crystal, system, method, remark, result
non-crystalline In–Ga–Zn oxide with [In]:[Ga]:[Zn] = 3:2:1, "In atom (neighbours O at 2.12, 2.12, 2.14, 2.18 and 2.19 Å; nearest metal In at 3.10 Å; 3.3 Å from the defect) at interstitial H (charge +1; as a hydroxyl; nearest metals In at 2.4 Å, In at 2.6 Å, Ga at 3.0 Å, In at 3.1 Å and In at 3.3 Å)", LAK on r2SCAN geometries, "such values missed their lab check, which had only other elements; a learned potential made the glass", QCC C_Q for In-115 262 MHz; η (EFG) 0.02
pre-reaction complex of the gas-phase ligand exchange SiBr₂(CH₃)₂ + Al(CH₃)₃ → SiBr(CH₃)₃ + Al(CH₃)₂Br, spin singlet, ωB97X-D3(BJ), -, Al–Br separation for the bond created by the reaction 2.74 Å; Al-Br Mayer bond order (bond formed by the reaction) 0.28